DFT results

At the vdW-DF2 level, Ga4TeS3 (P3m1) (-0.75% biaxial strain in the (0001) plane) (remark: without LO-TO splitting) shows an ω_max(Γ) of 303 cm⁻¹.